Calculated properties

HSE06 on r²SCAN+rVV10 geometries run on vacuum-separated HfO2 (110) slab containing 4 cation planes and constructed from the tetragonal structure (space group P42/nmc), 2 oxygen per 26 Å² of each face exchanged for 2 fluorine apiece, indices for lattice parameters 3.6, 3.6 and 5.2 Å (remark: not checked against measurements; the film left that phase as it relaxed, and what it became depends on the search; the bare film was held to its symmetry) finished: formation energy of the F-substituted slab from the clean slab and HF with loss of H2O, per O replaced by 2 F (negative if favourable) = -3.056 eV
LDA on r²SCAN+rVV10 geometries run on unsupported (001) nanosheet comprising 6 cationic layers of orthorhombic Pca21-ZrO2, polar axis c, each side gains 1 NH3 for every 27 Å² cell, face names follow the film's polarization when cut (remark: not checked against measurements; the film left that phase as it relaxed, and what it became depends on the search; rough, as the bare film leaves this phase) finished: ΔE per adsorbed NH3 with respect to the clean film (negative when adsorption is favored) = -2.103 eV